Formula & Symmetry & Case & Method & Remark & Result \\
\hline
MgSrSb & I4/mmm & - & PBEsol & - & average volume per atom 28.8 Å³/atom \\
Au$_{3}$CuNi$_{8}$ & P$\bar{6}$m2 & - & r2SCAN & - & optical reflectance for 589 nm light 65.31 %; n(589 nm) 2.302; k at 589 nm 3.955; n(193 nm) 1.313; k at 193 nm 1.605 \\
CuFe$_{2}$Sr$_{3}$O$_{8}$ & Pmmm & - & PBEsol & - & magnetic moment 0.52 μ_B/atom \\
Ni$_{2}$VSe$_{6}$ & C2/m & fixed VNi$_{2}$Te$_{6}$ cell & HSE06 & - & calculated E$_{g}$ 0.00 eV \\
C$_{10}$H$_{10}$Br$_{2}$N$_{2}$ & P$\bar{1}$ & external pressure of 2 GPa & r2SCAN+D3(BJ) & without LO-TO splitting & maximum zone-center phonon frequency (no LO-TO splitting) 3243 cm-1 \\
CrB$_{3}$ & R$\bar{3}$m & - & HSEsol & - & electronic density of states near the Fermi level (within about 0.2 eV) 0.050 states/eV per atom \\
MgZr$_{4}$ & C2/m & - & LDA & - & electronic density of states near the Fermi level (within about 0.2 eV) 1.149 states/eV per atom \\
Zn$_{4}$Pt$_{5}$Mn & P4/mmm & - & PBEsol+DMFT & - & maximum long-time d-shell magnetic moment in the paramagnetic phase 3.879 μ_B; max. d-shell μ$_{inst}$ 3.986 μ_B \\
PbFeMn$_{2}$ & P4/mmm & - & rMS-RPBEl & - & magnetic moment 2.26 μ_B/atom \\
Mn2CoIn & F-43m & - & WC & doubtful & electronic density of states near the Fermi level (within about 0.2 eV) 0.522 states/eV per atom; avg. Fermi velocity v$_{F}$ 1.726 10⁵ m/s; spin polarization ratio near the Fermi energy 23.53 %; largest atomic spin magnetic moment 2.984 μ_B; MCA energy (positive for easy-axis anisotropy) 0.000 meV per atom; magnetocrystalline anisotropy energy per unit volume (positive values favor an easy axis) 0.000 MJ/m³ \\
NbSi$_{5}$C$_{6}$ & P$\bar{4}$m2 & - & r2SCAN & - & ρ$_{calc}$ 3.847 g cm⁻³; average nearest-neighbor distance 1.910 angstrom; lattice parameter a 3.116 angstrom; c lattice constant 13.57 angstrom; average Nb-site bond length (4 nearest neighbors) 2.079 angstrom \\
Ir$_{3}$ZrY$_{2}$ & P4/mmm & -1% (001) biaxial strain & PBEsol & - & calculated E$_{g}$ 0.00 eV \\
Sn$_{2}$MnZr$_{4}$Hf$_{2}$ & Amm2 & - & HISS & - & average volume per atom 21.2 Å³/atom \\
Sn$_{2}$NbTe$_{6}$ & C2/m & - & r2SCAN+rVV10 & - & electronic density of states near the Fermi level (within about 0.2 eV) 0.451 states/eV per atom \\
Au$_{2}$HgMg$_{3}$ & P4/mmm & - & r2SCAN & - & K$_{0}$ 76 GPa \\
InPd$_{2}$Hf & P4/mmm & - & OFR2 & - & average volume per atom 17.3 Å³/atom \\